Computed values

Crystal & Space group & Case & Theory & Remark & Result \\
\hline
monoclinic Ag1 Bi1 Zn1 & C2/m, #12 & Zn-site Cu, sublattice concentration 1/8 & r2SCAN meta-GGA & - & DOS within ~0.4 eV of E$_F$ 0.255 states/eV per atom \\
monoclinic S1 Se4 Sn5(100) surface & C2/m, #12 & 6.0 Å thick film & r2SCAN meta-GGA & - & surface energy σ 0.26 J m⁻² \\
MgNi4Ga3 & R-3m & (10-10) surface, 3.6 Å film & DFT-LDA & doubtful: it includes the strain energy of another functional's geometry & surface energy σ 1.82 J m⁻² \\
trigonal Nb1 Te4 Zr1 & P$\bar{3}$m1, #164 & neutral H at an interstitial site, 24-atom cell, chemical potentials of the pure elements & optB88-vdW & doubtful: it includes the strain energy of another functional's geometry & E$_f$ 0.37 eV \\
orthorhombic Cd1 Se1 Te1 Zn1 & I2$_1$2$_1$2$_1$, #24 & Zn-site Hg, sublattice concentration 1/8 & r2SCAN meta-GGA & - & ΔE$_{sub}$ 1.00 eV \\
tetragonal Cr1 Ti2(101) surface & I4/mmm, #139 & 5.8 Å thick film & r2SCAN meta-GGA & - & surface energy σ 2.47 J m⁻² \\
tetragonal Ca4 Ge1 P1 & P4/mmm, #123 & Ca-site Cd, sublattice concentration 1/16 & r2SCAN meta-GGA & - & DOS within ~0.4 eV of E$_F$ 0.400 states/eV per atom \\
rhombohedral Mg1 Pd4 Sc2 Sn1(11$\bar{2}$0) surface & R$\bar{3}$m, #166 & 11.4 Å thick film & DFT (PBEsol) & - & workfunction 4.01 eV \\